monoclinic ZrO2 (P21/c), Al on Zr's site next to C on O's site, charge +3, at a 3-fold site of O, C1 symmetry by HSE06 at r²SCAN's lattice => ⟨d(C–O)⟩ over 2 O neighbors of the defect C 1.281 angstrom, ⟨d(Al–O)⟩ over 2 O neighbors of the defect Al 1.841 angstrom
gas-phase dissociative electron attachment e⁻ + Ru(allyl)Cl(CO) → RuCl(CO)⁻ + allyl by r²SCAN-D4//ωB97X-D3(BJ) (remark: not checked against measurements) => reaction threshold energy from thermochemistry at 0 K 0.75 eV
zinc blende GaN with Li on 8.33% of the cation sites and Nb on 8.33% of the cation sites, stress-free, one quasi-random Ga40Li4Nb4N48 cell by r²SCAN+rVV10 (remark: not checked against measurements) => energy relative to the wurtzite phase -19.9 meV per formula unit
hydroxylated monoclinic HfO2(001) with a bridging OH coverage of 7.6 per nm², etch step *Hf + *OH + HF(g) + H2O(g) → *Hf-F + H2O(g) + H2O(g) (HF turning OH into H2O, with H2O as the proton's relay), A = 1.06 nm² per surface cell by r²SCAN+rVV10 => bond length of the newly formed Hf–F bond in the product state 1.96 angstrom
Mn at the (10-13)[1-210] symmetric tilt grain boundary in hcp Ru, 1.5 solute atoms per nm² by RPBE (remark: the same calculation in r2SCAN missed its lab check) => min. E_seg, E(most stable segregation site) − E(most stable site in bulk Ru) -0.24 eV
Ni3Pb2S2 (R-3m), r2SCAN-relaxed structure by LAK + Boltzmann transport with a constant mean free path (remark: the same calculation in r2SCAN missed its lab check) => ordinary Hall coefficient for B ∥ a and ω_cτ ≪ 1 at 295 K (R_H < 0 for electrons) -2.85 ×10⁻¹⁰ m³/C, ordinary part of the weak-field Hall coefficient at 295 K for H//c (R_H < 0 if electron-like) -6.48 ×10⁻¹⁰ m³/C, ordinary ⟨R_H⟩ (295 K, B → 0, orientation average) -4.06 ×10⁻¹⁰ m³/C
a-In–Ga–Zn–O with cation ratio In:Ga:Zn = 5:1:6, O atom (bonded to 2 In and 2 Zn at 1.98 to 2.18 Å), melt-quench model no. 4, without defects by LAK on r²SCAN geometries (remark: such values missed their lab check; a learned potential made the glass) => electric quadrupole coupling constant C_Q of the O-17 nucleus 3.28 MHz
gas-phase reaction TiCl3(StBu) → TiCl3(SH) + Me2C=CH2 by ωB97M(2)//ωB97M-V (remark: not checked against measurements; a lower saddle may have been missed) => enthalpy of activation at 298 K (one step) 146.7 kJ mol⁻¹
diamond cubic Si (Fd-3m), interstitial Cu, in the lowest form on its migration path by HSE (remark: the same calculation in r2SCAN missed its lab check) => diagonal component of the isotropic elastic dipole tensor, P_11 = P_22 = P_33 (charge state +1, E_F at VBM, positive for lattice expansion) 3.8 eV
β-nickel monoaluminide, W substituting for Ni by RPBE (remark: not checked against measurements) => relaxation volume 8.9 Å^3, formation energy sensitivity to equibiaxial tensile strain in the (001) plane, ∂E_form/∂ε -57 meV/%, slope of defect formation energy vs. axial tensile strain, uniaxial stress in the [100] direction -17 meV/%
aqueous cleavage of the Si-H bond of Si(OSiH3)(SiH3)(OH)-H (a cluster model of silicon with oxygen) by HF, 1 M etchant, 3 more waters treated explicitly, associative channel by DLPNO-CCSD(T)/CBS//B3LYP-D4 plus ωB97M-V/SMD solvation (remark: this method missed its lab check) => ΔG of the reactant complex vs. separated reactants (25 °C) 24.2 kJ mol⁻¹, free energy of TS1 with respect to the isolated reactants at 25 °C (Si–F formation with 3 H transfers) 69.2 kJ mol⁻¹, relative Gibbs energy of the intermediate adduct (25 °C, separated reactants taken as zero) 21.2 kJ mol⁻¹, ΔG‡ of TS2 measured from the separated reactants at 25 °C (Si–H scission and 3 H transfers) 79.4 kJ mol⁻¹, product-complex free energy at 25 °C, referenced to the free reactants -87.5 kJ mol⁻¹
S-doped Σ13 (510)[001] symmetric tilt grain boundary of bcc Mo, interstitial, 3.95 solute atoms/nm² by r²SCAN => minimum S-Mo internuclear distance 2.40 angstrom, Bader charge of the S solute -1.17 e, increase in normal expansion over the pure, solute-free grain boundary 0.32 angstrom
a-In–Ga–Zn–O with cation ratio In:Ga:Zn = 3:1:1, O atom (bonded to 1 In and 2 Ga at 1.84 to 2.06 Å), melt-quench model no. 4, without defects by r²SCAN with semicore states (remark: such values missed their lab check; a learned potential made the glass) => electric quadrupole coupling constant C_Q of the O-17 nucleus 6.07 MHz
TlCu2S2 (I4/mmm), r2SCAN-relaxed structure by LAK => ⟨v_F⟩ 3.38 ×10⁵ m/s
gaseous SnMe3(CH2SiMe3), name: trimethyl(trimethylsilylmethyl)tin by B2GP-PLYP-D3(BJ)//ωB97X-D3(BJ) (remark: not checked against measurements) => vertical ionization potential 9.02 eV, IP_ad 8.24 eV
a-In–Ga–Zn–O with cation ratio In:Ga:Zn = 2:1:1, In atom (with a share of the trapped electrons; neighbours O at 2.07, 2.10 and 2.11 Å; nearest metal In at 2.86 Å; 4.0 Å from the defect) at an O vacancy holding one H (charge -1; as H on metal; the missing O was bonded to 1 In and 2 Ga; nearest metals Ga at 1.9 Å, In at 2.0 Å, Ga at 2.7 Å, Zn at 3.1 Å and Zn at 3.3 Å) by HSE06 on r²SCAN geometries (remark: such values missed their lab check, which had only other elements; a learned potential made the glass; it may ionize in a larger cell; metals trap two of the electrons, and in HSE06 such forms are almost never as stable as charge +1) => C_Q(¹¹⁵In) 223 MHz, η (EFG) 0.68
a-Ga-Zn-O (cation ratio Ga:Zn = 1:1), interstitial H (charge +1) by r²SCAN (remark: not checked against measurements; a learned potential made the glass; without the cell's charged background, about 0.2 eV higher per unit of positive charge; with the core hole its sign may differ; some sites include a lasting rearrangement of the glass) => initial-state O 1s BE shift (avg. over non-OH O within 4 Å of the defect vs. same atoms without it, avg. of 7 sites) 0.13 eV, O 1s core-level shift ΔE_B in the initial-state approximation, averaged over O within 4 Å of the defect excluding hydroxyl groups and referenced to those atoms without the defect (lowest value among 7 sites) 0.03 eV, initial-state O 1s binding energy shift (averaged over non-hydroxyl O within 4 Å of the defect, relative to the same atoms in the defect-free structure, maximum of 7 sites) 0.25 eV
borophosphosilicate glass with three B and two P to 14 Si (modelled as Si28B6P4O75), one CO2 molecule, at one cell's bottleneck, in a ring of 8 Si, 1 B, 2 P and 11 O atoms, centred 1.85 Å from the nearest atom of the undisturbed glass, closest contact C to O 2.52 Å by PBE0-D3(BJ) on r²SCAN+rVV10 geometries (remark: not checked against measurements; the glass is a bond-switching model) => activation energy for permeation, from the gas phase to the top of the easiest path through the glass 0.49 eV, diffusion energy barrier ΔE_diff (top of the easiest pathway through the glass, with the lowest-energy site as zero) 0.76 eV
Ir(111), with a quarter layer of O in fcc hollows (2×2), S atom (bonded to C, and to Ir of the surface) of intact adsorbed COS, coverage 0.98 per nm² by r²SCAN on r²SCAN+rVV10 geometries (remark: at best metastable, as a reacted form is lower) => Bader atomic charge q(S) in the electronic ground state 0.01 e, Bader charge of S with the core hole (hole charge included) -0.11 e, change in adsorbate Bader electron population from the ground state to the core-hole state (overestimates electron transfer) 0.91
interstitial H in amorphous In-Ga-Zn oxide (In:Ga:Zn = 2:1:2), 161-atom sample no. 5 by r²SCAN (remark: a learned potential made the glass; the activation energy is too high, to judge by measurements) => long-range diffusion barrier relative to the most stable site, q = +1 1.50 eV
(001)-oriented SrNbO3/P4mm-KNbO3/SrNbO3 heterostructure with SrO-terminated electrodes under short-circuit boundary conditions, ferroelectric thickness 17 cation layers, NbO2 terminal planes, cubic perovskite SrNbO3 contacts strained to match the film, ideally abrupt interfaces, one domain by r²SCAN+rVV10 (remark: not checked against measurements; carriers spilled into the film in r2SCAN+rVV10, so barriers and fields reflect a pinned band edge, not the interface) => ratio of the out-of-plane polarization in the middle of the film to that of the bulk 33 %
S impurity at the coincidence-matched Cu(111)/Ta(110) (bcc) heterointerface, A = 0.78 nm² per solute, coincidence lattice of 14:10 surface meshes, azimuthal rotation 10.2°, Ta strained by 3.1% and -2.7% by r²SCAN (remark: this method missed its lab check; an idealized interface, with no sites tried inside the Ta; the conductor would break within itself first) => change in ideal work of separation per segregant atom, Rice-Wang thermodynamic model, segregant on the Cu fracture surface (negative if embrittling) -0.74 eV, ΔW_sep (solute on the Cu fracture surface) -0.15 J m-2
gas-phase oxidative addition Ru(Me-amd)2(CO) + SiH4 → RuH(Me-amd)2(SiH3)(CO), Me-amd: N,N'-dimethylacetamidinate by ωB97M-V//ωB97X-D3(BJ) (remark: this method missed its lab check on transition metals' reaction enthalpies; a species has a lower, rearranged form; the bond is only partly broken in the product) => ΔH of reaction at 298 K -104.3 kJ mol⁻¹, Gibbs free energy of reaction at 100 °C and 1 bar -40.5 kJ mol⁻¹, Gibbs free energy of reaction at 200 °C and 1 bar -24.3 kJ mol⁻¹, Gibbs free energy of reaction at 300 °C and 1 bar -8.4 kJ mol⁻¹, Gibbs free energy of reaction at 400 °C and 1 bar 7.2 kJ mol⁻¹
second transition state in the aqueous oxidation of the Si-Si bond of Si(OH)3-SiH3 (a cluster model of silicon) by HO2⁻, no further explicit waters, etchant at 1 mol/L, multistep oxidation; at this point: Si-O forms, Si-Si breaks, O-O breaks and H transfer by ωB97M-V/SMD//B3LYP-D4 => Wiberg bond index of the Si–Si bond to the leaving group 0.62, charge of the central Si in Knizia's intrinsic atomic orbital scheme 1.64 e, q_IAO(leaving Si) 0.26 e
a-InGaZnO4 (low density, 4.75 g/cc), Ga atom (bonded to 4 O at 1.81 to 1.89 Å) (the 3rd highest in coupling of 4 such), melt-quench model no. 8, without defects by r²SCAN with semicore states (remark: such values missed their lab check; a learned potential made the glass; the sign means little, as η is near 1) => ⁷¹Ga QCC (C_Q) -10.1 MHz
dried amorphous SiO2 substrate with exposed, strained silicon sites and 1.4 × 10¹⁴ free OH groups per cm², O atom (in C2H5O; bonded to C, and to Si of the surface) of reacted Si(OEt)4 (split into C6H15O3Si (on O) and C2H5O (on Si)), surface concentration Γ = 0.69 nm⁻² by r²SCAN ΔSCF on r²SCAN+rVV10 geometries (remark: not checked against measurements; one small patch, and a learned potential made the glass; the surface is metastable, as it has a lower form; other products may be lower) => O 1s binding energy minus that of O attached to C and Si in gas-phase Si(OC2H5)4 0.26 eV, initial-state part of the O 1s shift (relative to O bonded to C and Si in gaseous Si(OEt)4) 1.02 eV, final-state (screening) part of the O 1s shift (relative to O bonded to C and Si in gaseous Si(OEt)4) -0.76 eV
third activated complex of the reaction in which H3PO4 splits the germanium–oxygen bond of Ge(OH)F2-OGe(OH)3 (a cluster mimicking GeO2) in aqueous solution, 3 further explicit waters, etchant at 1 mol/L, associative path; at this point: H transfer by B3LYP-D4/C-PCM => germanium–oxygen separation along the bond to the leaving group 1.919 angstrom, imaginary-mode frequency ν_i (magnitude) 350 cm⁻¹
hydrogen-passivated silicon (001) surface with 2×1 periodicity, reaction SiHCl3(g) + H* → SiHCl2* + HCl(g) (exchange with a surface group; the two bonds swap partners) at a surface Ge atom next to Ge, lateral cell area of 2.36 nm² by transition-state theory on RPBE//r²SCAN+rVV10 (remark: not checked against measurements) => log₁₀ of the rate of crossing the barrier from the gas, per free site, in s⁻¹, at p = 1 Torr and T = 400 °C -16.5, log₁₀ of the rate of crossing the barrier from the gas, per free site, in s⁻¹, at p = 1 Torr and T = 600 °C -12.1, log₁₀ of the rate of crossing the barrier from the gas, per free site, in s⁻¹, at p = 1 Torr and T = 800 °C -9.4, log₁₀ of the rate of crossing the barrier from the gas, per free site, in s⁻¹, at p = 1 Torr and T = 1000 °C -7.4
shorted FeCAP made of (111)-oriented Pca21 Hf0.5Zr0.5O2 and Ru(0001) electrodes, 6 cation planes thick, ordered alloy, hcp Ru strained to fit the film, abrupt single-domain model, polarization counted from cubic fluorite, with 1 O added for each outermost cation at its top interface by PBEsol on r²SCAN+rVV10 geometries (remark: not checked against measurements; such voltages were far off in lab checks, mostly with the wrong sign) => V_bi at D = 0 (top electron barrier minus bottom) 0.54 V
one additional O atom incorporated in an amorphous W2N matrix, energetically most favourable site in one cell, with tungsten neighbours 2.05, 2.10, 2.11 and 2.17 Å away, ZPVE omitted by PBEsol on rescaled r²SCAN geometries (remark: not checked against measurements; a cell of the glass isn't fully settled; a learned potential made the glass) => energy change per atom on dissolving from triplet O2 gas into the most stable site -3.52 eV
anatase TiO2 (I41/amd), Ca on Ti's site by r²SCAN with HSE06 band edges (remark: a charge may not be stable; a further charge may be stable) => maximum stable charge state, q_max 2 e, lowest thermodynamically stable charge state -2 e
lutetium monosilicide (Cmcm), (111) single crystal, transport along [1-10], fully diffuse surface scattering (p = 0) by r²SCAN + a Boltzmann size-effect model (remark: not checked against measurements; its bulk resistivity comes from a calculation that missed its lab check) => resistivity at 295 K for a film thickness of 5 nm 77.4 μΩ-cm, resistivity at 295 K for a film thickness of 10 nm 55.7 μΩ-cm, resistivity at 295 K for a film thickness of 20 nm 44.5 μΩ-cm